Calculated properties

When the gas-phase reaction Cu(C5Me5) → Cu + C5Me5 is calculated with PBE0-D3(BJ) (remark: not checked against measurements), the DH_298 (bond dissociation enthalpy) is 163.1 kJ/mol and the entropy of reaction at 298 K and 1 bar is 160 J/(mol K).

When the gas-phase reaction SbCl3(NH2Me) → SbCl3 + MeNH2 is calculated with ωB97M-V//PBE0-D3(BJ) (remark: not checked against measurements), the DH_298 (bond dissociation enthalpy) is 51.7 kJ/mol, the reaction Gibbs free energy at 298 K and 1 bar is 9 kJ/mol, the reaction Gibbs free energy at 500 K and 1 bar is -22 kJ/mol and the reaction Gibbs free energy at 700 K and 1 bar is -52 kJ/mol.

We ran r²SCAN-D4//PBE0-D3(BJ) on the gas-phase reaction ReO3(OEt) → ReO3 + OEt (remark: not checked against measurements) and found that its DH_298 (bond dissociation enthalpy) is 403.6 kJ/mol.

When the gas-phase reaction Zr(MeCp)(NEt2)3 → Zr(MeCp)(NEt2)2 + NEt2 is calculated with r²SCAN-D4//PBE0-D3(BJ) (remark: not checked against measurements), the DH_298 (bond dissociation enthalpy) is 315.4 kJ/mol.